DFT results

Ba8NiAu2 in C2/m by r2SCAN meta-GGA => net spin moment (with spin-orbit coupling) 0.12 μB per formula unit
barium platinum oxide Ba3Pt2O7 in Cc, monoclinic by r2SCAN meta-GGA => formation energy -1.9 eV per atom
Ti3CoNi2 intermetallic in P4/mmm, tetragonal by r2SCAN meta-GGA => plasma frequency 4.53 eV, rms Fermi velocity 3.51 ×10⁵ m/s, resistivity times mean free path 8.93 ×10⁻¹⁶ Ω m², lowest plasma frequency 3.59 eV, highest plasma frequency 4.93 eV, resistivity times mean free path along best axis 7.47 ×10⁻¹⁶ Ω m²
lanthanum platinum phosphide La2PtP in R-3m, rhombohedral by r2SCAN+rVV10 => colour CIELAB (L*) 69, colour CIELAB (a*) 1, colour CIELAB (b*) -12, colour CIELAB (C*) 12
VNi2Rh intermetallic in Pmmn, orthorhombic by r2SCAN meta-GGA => formation energy -0.3 eV per atom
MgTiCo2 in P4/mmm by r2SCAN meta-GGA => states at the Fermi level 0.26 per eV per atom
Na6Au7Cd16 intermetallic in Fm-3m, cubic by r2SCAN meta-GGA => absorption of a small sphere in water (400 to 700 nm) 14 μm²/μm³, absorption of a small sphere in water (700 to 1350 nm) 3.5 μm²/μm³
CrHfSe4 in P2/m by r2SCAN+rVV10 => log moment slope with log volume 0.28, hydrostatic bulk modulus 37.0 GPa
La2SiBr2 in P-3m1, trigonal by r2SCAN+rVV10 => electron density of states mass 1.1 m_e, effective density of conduction states at 300 K 3.1e+19 per cm³, distance to the next conduction band 1.81 eV, hole mass 1.7 m_e, hole density of states mass 5.7 m_e, effective density of valence states at 300 K 3.4e+20 per cm³
Sc3AgGa2 intermetallic in P4/mmm, tetragonal by r2SCAN meta-GGA => electrons per atom (filled shells, Ga 4p) 2.5, band centre from the Fermi level (filled shells, Ga 4p) -2.59 eV
ScPt2In7 in I4/mmm by r2SCAN meta-GGA => volume 22 Å³ per atom
RhAu2Zn3 intermetallic in P4/mmm, tetragonal by r2SCAN meta-GGA => nearest neighbours (Rh–Zn) 2.58 Å, nearest neighbours (Au–Zn) 2.74 Å